Simulation summary

The (001) surface of Fe4Co3 (space group I4/mmm) (9.8 Å film) was studied in DFT (PBEsol), where its vacuum work function equals 4.09 eV.
Within PBEsol+SOC, a film, in (010) orientation, of CN (about 11 Å thick, with Ge for the outermost C) is found to have a vacuum work function of 4.87 eV.
Within r2SCAN+SOC, LaYPt2(010) surface (space group Amm2) (11.5 Å film) is found to have a vacuum work function of 3.16 eV.
Within r2SCAN meta-GGA, a film, in (001) orientation, of CaPd2Sn (about 11 Å thick (on the ordered crystal's own axes), with Sr for the outermost Ca) is found to have a vacuum work function of 2.28 eV.
A film, in (010) orientation, of Y6C2NTe3 (about 11 Å thick ({11-20} on the underlying hexagonal axes), with S for the outermost Te) was studied in DFT (PBEsol), where its vacuum work function equals 2.98 eV.
Sc2RuZn2(110) surface (space group I4/mmm) (4.5 Å film) was studied in HSE06 hybrid DFT, where its vacuum work function equals 4.12 eV.
Pt5PdGe2Si(010) surface (space group Amm2) (17.1 Å film) was studied in r2SCAN+D3(BJ), where its vacuum work function equals 5.01 eV.
Within r2SCAN meta-GGA, PtAu(001) surface (space group P4/nmm) (8.1 Å film) is found to have a vacuum work function of 5.23 eV.
The (110) surface of CuGaGe (space group F-43m) (8.2 Å film) was studied in DFT-LDA, where its vacuum work function equals 4.68 eV.
A film, in (101) orientation, of W2Mo (about 12 Å thick ({310} on the underlying cubic axes)) was studied in HSE06 hybrid DFT, where its vacuum work function equals 4.07 eV.
Within BEEF-vdW, CuGaAl(100) surface (space group P4/nmm) (16.3 Å film) is found to have a vacuum work function of 4.65 eV.
Within DFT (PBEsol), MgHf4Zr5(110) surface (space group P4/mmm) (8.9 Å film) is found to have a vacuum work function of 3.91 eV.
Within HSE06 hybrid DFT, a film, in (11-20) orientation, of SrRh2Zn (about 11 Å thick (on the ordered crystal's own axes), with Ir for the outermost Rh) is found to have a vacuum work function of 3.77 eV.
Within rev-vdW-DF2, a (010) film of Y6N5F (about 10 Å thick ({110} on the underlying cubic axes), with In for the outermost Y) is found to have a vacuum work function of 4.57 eV.
The (100) surface of V3C (space group Pnma) (8.2 Å film) was studied in r2SCAN+rVV10, where its vacuum work function equals 3.76 eV.
Within r2SCAN meta-GGA, the (101) surface of LaSc5Al4 (space group P4/mmm) (13.2 Å film) is found to have a vacuum work function of 3.56 eV.